Calculated properties

Compound & Symmetry & System & Functional & Remark & Surface energy per unit area [J/m²] \\
\hline
(11-20) rhombohedral KO$_3$I surface & R3m & 12.3 Å film & MACE-MPA-0 (machine-learned potential) & - & 0.15 \\
(001) orthorhombic Sn$_2$Cu surface & Pnma & 11.7 Å film & r2SCAN+SOC & - & 0.41 \\
Sc2Al3Ge2 & C2/m & (100) surface, 4.8 Å film & DFT (r2SCAN) & - & 1.25 \\
(110) tetragonal Cu$_4$Ni surface & I4/m & 7.9 Å film & EAM (force field) & - & 2.39 \\
(001) monoclinic Al$_2$Fe$_8$Si surface & C2/m & 15.8 Å film & hybrid DFT (HSE06) & doubtful: it includes the strain energy of another functional's geometry & 1.79 \\
(10-10) hexagonal AlPtCa surface & P-62m & 5.9 Å film & MS1 & doubtful: it includes the strain energy of another functional's geometry & 1.03 \\
orthorhombic plumbous oxide (PbO) & P2$_1$2$_1$2$_1$ & (001) slab, 13.0 Å film & DFT-PBEsol & - & 0.28 \\
W2IrRh & I4/mmm & (100) surface, 5.8 Å film & DFT-PBEsol & - & 3.70 \\
(10-10) hexagonal Al$_6$Sc$_2$Y surface & P6/mmm & 13.4 Å film & DFT (LDA) & doubtful: it includes the strain energy of another functional's geometry & 1.50 \\
(110) tetragonal Y$_2$SbTe surface & P4/mmm & 9.2 Å film & DFT-PBEsol & - & 0.55 \\
InB3N4 & P3m1 & (11-20) surface, 5.5 Å film & hybrid DFT (HSE06) & doubtful: the cells may differ in a second way, such as a distortion that only some of them made, so their differences needn't come from the stated change & -2.12 \\
(10-11) rhombohedral Bi$_3$SnAu$_3$ surface & R-3 & 13.6 Å film & MACE-MPA-0 (machine-learned potential) & - & 0.23 \\
(110) monoclinic Sn$_4$Ni$_2$Co surface & C2/m & 3.8 Å film & WC & doubtful: it includes the strain energy of another functional's geometry & 1.40 \\
(010) orthorhombic Pt$_2$TaSi$_3$ surface & Pmc2$_1$ & 9.3 Å film & DFT (r2SCAN) & - & 2.42 \\
(101) tetragonal VTiGe surface & P4/nmm & 9.5 Å film & MACE-MPA-0 (machine-learned potential) & - & 2.42 \\
(110) tetragonal Pd$_3$RhSc$_4$ surface & P4/mmm & 4.5 Å film & DFT (r2SCAN) & - & 1.32 \\
D024 ZrPt3 & P63/mmc & (0001) surface, 11.5 Å film & EAM (force field) & - & 1.77 \\
(110) tetragonal Zn$_4$Ag surface & I4/m & 4.3 Å film & DFT (LDA) & doubtful: it includes the strain energy of another functional's geometry & 1.23 \\
(100) orthorhombic NiHf$_3$Ge$_2$ surface & Pnma & 15.9 Å film & HSEsol & doubtful: it includes the strain energy of another functional's geometry & 2.09 \\
CaAgGa4 & C2/m & (110) surface, 15.3 Å film & DFT (LDA) & doubtful: it includes the strain energy of another functional's geometry & 0.85 \\
(001) orthorhombic FeTlBr$_4$ surface & Pnna & 15.2 Å film & DFT (r2SCAN) & not the ground state & 0.06 \\
(110) orthorhombic PtCuSb surface & Cmce & 9.8 Å film & HSE12s & doubtful: it includes the strain energy of another functional's geometry & 0.97 \\
(100) tetragonal GaIn$_2$P$_2$Sb surface & I-4m2 & 8.4 Å film & DFT-PBEsol & - & 0.54 \\
(100) tetragonal NiFeCaSi$_2$ surface & I-4m2 & 5.8 Å film & hybrid DFT (HSE06) & doubtful: it includes the strain energy of another functional's geometry & 1.04 \\